Calculated properties

Crystal; System; Functional; Remark; Result
amorphous phase of TiSi2O6; one CH4 molecule, most stable site in a single supercell, center 3.2 Å from the nearest unperturbed host atom, shortest guest–host distance d(H–O) = 2.72 Å, static; r2SCAN+rVV10; a learned potential made the glass; "harmonic wavenumber of the guest with the glass held still (7th highest mode) 1320 cm-1; harmonic wavenumber of the guest with the glass held still (8th highest mode) 1310 cm-1; harmonic wavenumber of the guest with the glass held still (9th highest mode) 1300 cm-1; harmonic wavenumber of the guest with the glass held still (10th highest mode) 220 cm-1; harmonic wavenumber of the guest with the glass held still (11th highest mode) 160 cm-1; harmonic wavenumber of the guest with the glass held still (12th highest mode) 150 cm-1"
amorphous phase of As2Se3; one H2O molecule, saddle point at a single cell's diffusion bottleneck, whose center is 2.18 Å from the closest atom of the guest-free glass, closest contact d(H–Se) = 2.22 Å; r2SCAN+rVV10; "a learned potential made the glass; a lower path may be missing"; "harmonic wavenumber of the guest with the glass held still (7th highest mode) 250 cm-1; harmonic wavenumber of the guest with the glass held still (8th highest mode) 220 cm-1"
amorphous phase of GeS2; one CH4 molecule, saddle point at a single cell's diffusion bottleneck, whose center is 2.3 Å from the closest atom of the guest-free glass, closest contact d(H–S) = 2.63 Å; r2SCAN+rVV10; "a learned potential made the glass; the top is approximate, as no saddle converged"; "harmonic wavenumber of the guest with the glass held still (13th highest mode) 210 cm-1; harmonic wavenumber of the guest with the glass held still (14th highest mode) 130 cm-1"
amorphous phase of Na2Si2O5; one N2 molecule, most stable site in a single supercell, center 2.31 Å from the nearest unperturbed host atom, shortest guest–host distance d(N–Na) = 2.61 Å, static; r2SCAN+rVV10; "a learned potential made the glass; bonds of the glass change"; "harmonic wavenumber of the guest with the glass held still (highest mode) 2470 cm-1; harmonic wavenumber of the guest with the glass held still (2nd highest mode) 230 cm-1; harmonic wavenumber of the guest with the glass held still (3rd highest mode) 180 cm-1; harmonic wavenumber of the guest with the glass held still (4th highest mode) 150 cm-1; harmonic wavenumber of the guest with the glass held still (5th highest mode) 90 cm-1; harmonic wavenumber of the guest with the glass held still (6th highest mode) 60 cm-1"
amorphous phase of La2Si2O7; one Ne atom, most stable site in a single supercell, center 2.39 Å from the nearest unperturbed host atom, shortest guest–host distance d(Ne–O) = 2.57 Å, static; r2SCAN+rVV10; a learned potential made the glass; "harmonic wavenumber of the guest with the glass held still (highest mode) 200 cm-1; harmonic wavenumber of the guest with the glass held still (2nd highest mode) 150 cm-1; harmonic wavenumber of the guest with the glass held still (3rd highest mode) 120 cm-1"